Simulation summary

In2ScN3 (Cmc21, No. 36)
functional: GGA-PBEsol
atomic volume: 15.0 Å³/atom